DFT results

| Crystal | Case | Method | Remark | ¹⁷O quadrupolar coupling constant C_Q [MHz] |
|---|---|---|---|---|
| a-InGaZnO4 (cooling rate 3 K/ps) | O atom (bonded to 3 In and 1 Zn; 3.69 Å from the defect) at interstitial H (charge -1; as a hydroxyl; nearest metals Ga at 2.4 Å, Zn at 2.6 Å, Ga at 2.6 Å, In at 2.7 Å and In at 2.9 Å) | HSE06 on r²SCAN geometries | such values missed their lab check; a learned potential made the glass; metals trap two of the electrons, and in HSE06 such forms are almost never as stable as charge +1; includes a lasting rearrangement of the glass | 2.11 |